Computed values

perovskite ScYO₃ (121), O termination above 2 O, O and O, from the bulk band edges by HSE → electron affinity 1.09 eV
La4Ti5Si4O22 [C2/m] by r2SCAN+U → net moment 0.06 μB per atom
KSb [P21/c], K vacancy, site 4e at 0.24 0.67 0.53 by r2SCAN+rVV10 with HSE06 band edges (remark: further charges may be stable) → transition level above valence band (0/-1) 0.09 eV, transition level below conduction band (0/-1) 1.14 eV
GaAu₃Ca [#205], isolated Si impurity by r²SCAN (remark: it replaces Ga) → heat of solution at saturation 0.15 eV, change of volume -3.0 Å³ per solute atom
Ti6InSn [Amm2], (011) surface, ending in TiSn over Ti by r²SCAN → work function 4.09 eV
SnSrSi₃O₉ [#188], Al_Sn by r2SCAN with HSE06 band edges (remark: further charges may be stable) → unpaired electrons (charge 0) 1, unpaired electrons (charge -1) 0.00
pentahydroborite (CaB₂O(OH)₆·2H₂O), V_H×, Wyckoff position 2i (0.4, 0.42, 0.45), H-rich limit by r2SCAN+rVV10 → defect formation energy 2.95 eV
In₀.₅Sc₀.₅NbO₄ [#13], disordered solid solution by HSE → computed band gap 4.99 eV
β-Zn₂P₂O₇ [#12], In_Zn by r2SCAN with HSE06 band edges → transition level above valence band (+1/-1) 4.66 eV, transition level below conduction band (+1/-1) 1.27 eV
Ag2Al2Te3S [C2], (001) surface, ending in Te over Al, from the bulk band edges by r2SCAN+rVV10 → ionization potential 5.61 eV
monoclinic Ga₂O₃, Li_Ga-Si_Ga complex by HSE → binding energy (positive if they attract) (Fermi level at the host's own trapped hole's level) -0.35 eV, binding energy (positive if they attract) (Fermi level at mid-gap) 0.97 eV, binding energy (positive if they attract) (Fermi level at the conduction band's bottom) 0.97 eV, binding energy (positive if they attract) (between neutral defects) 3.53 eV
W₂ZrO₈ [#198], F_O, site 4a: 0.48 0.48 0.48 by r2SCAN with HSE06 band edges → transition level above valence band (+1/0) 4.06 eV, transition level below conduction band (+1/0) 1.12 eV
AuPt₄Mg₅ (001) [#123], a half-occupied layer of Au termination above Mg by r²SCAN → surface energy 1.17 J/m²
BiTeCl [P3m1] by r2SCAN+rVV10 → layer strain when freed 0.0 %, layer spacing in the crystal 6.32 Å, shortest contact between layers 3.79 Å
SnCaSr [#62], Li_Sr, defect formation energy minimized over growth conditions by r2SCAN with HSE06 band edges → formation energy with Fermi level in mid gap 0.74 eV
anorpiment (As₂S₃) [#2], Cl_S, crystallographic site 2i, (x, y, z) = (0.31, 0.78, 0.62) by HSE → transition level above valence band (+1/0) 1.10 eV, transition level below conduction band (+1/0) 1.54 eV, transition level above valence band (0/-1) 1.59 eV, transition level below conduction band (0/-1) 1.05 eV
BaCaO2 [Pnma], Ca vacancy by r2SCAN with HSE06 band edges (remark: further charges may be stable) → unpaired electrons (charge +1) 1, unpaired electrons (charge 0) 0.00, unpaired electrons (charge -1) 1, unpaired electrons (charge -2) 0.00
NbY₆O₁₂ [#148], one niobium and one yttrium atom with their lattice sites swapped, charge: 0 by r²SCAN → energy to exchange two nearby atoms 1.01 eV
Zn₂SiO₄-II, V_Si by r2SCAN with HSE06 band edges (remark: further charges may be stable) → unpaired electrons (charge -4) 0.00
wurtzite ZnO [#186], F_O-In_Zn complex by r²SCAN → transition level above valence band (+2/0) 1.45 eV
BaZr0.762Ti0.238O3 [Pm-3m], random alloy by r²SCAN → volume 14.4 Å³ per atom
Bi2Pd(SeO3)4 [P21/c], (10-1) surface, ending in half a plane of Se2O4 over O, Bi, O, SeO, PdO2, SeO, O, Bi, O, Se2O4 and O, from the bulk band edges by HSE → electron affinity 3.19 eV
Tl₂SiS₃ [#2], S_Si by r2SCAN+rVV10 with HSE06 band edges → unpaired electrons (charge 0) 0.00, unpaired electrons (charge -1) 1, unpaired electrons (charge -2) 0.00, unpaired electrons (charge -4) 0.00
PbZr3O7 [P21/m], (100) surface, ending in O over ZrO, from the bulk band edges by HSE → electron affinity 2.14 eV
Zr₄N₃ (100) [#12], 2 Zr termination above 2 N by r²SCAN → work function 4.55 eV
γ-BiB₃O₆, V_Bi by r2SCAN with HSE06 band edges → transition level above valence band (-2/-3) 1.96 eV, transition level below conduction band (-2/-3) 2.97 eV
tetragonal TiBaO₃ [#99], Mo_Ti, defect formation energy minimized over growth conditions by r2SCAN with HSE06 band edges (remark: further charges may be stable; By its imaginary polar vibration the perfect crystal would distort at 0 K, and these numbers are for the undistorted form) → formation energy with Fermi level at valence band top (charge +2) -5.09 eV, formation energy with Fermi level at valence band top (charge +1) -2.62 eV, formation energy with Fermi level at valence band top (charge 0) 0.15 eV, formation energy with Fermi level at valence band top (charge -1) 2.84 eV
GaInBaF₆ [#156], V_F, 3d position, fractional coordinates 0.51, 0.49, 0.9 by r2SCAN with HSE06 band edges → unpaired electrons (charge +1) 0.00, unpaired electrons (charge 0) 1, unpaired electrons (charge -1) 0.00
GaTa₃C₂ [#194] by r²SCAN → nearest neighbours (Ta–C) 2.19 Å, nearest neighbours (Ta–Ga) 2.81 Å
ordered HgTe₀.₅Se₀.₂₅S₀.₂₅ (102) [#121], Hg₄Te₂SeS termination above Hg₄Te₂SeS by r2SCAN+rVV10 → outer atoms move out from slab middle (Se) 0.11 Å, outer atoms move out from slab middle (S) 0.01 Å, outer atoms move out from slab middle (Te) 0.28 Å
MgGa2O4 [P4122], Li on Mg's site by HSE → transition level above valence band (+1/0) 0.90 eV, transition level below conduction band (+1/0) 3.86 eV, transition level above valence band (0/-1) 0.96 eV, transition level below conduction band (0/-1) 3.79 eV
kermesite (Sb₂OS₂), N_O, 2i site, fractional coordinates 0.07, 0.91, 0.07, growth regime where this defect forms most readily by r2SCAN+rVV10 with HSE06 band edges → formation energy with Fermi level in mid gap 2.49 eV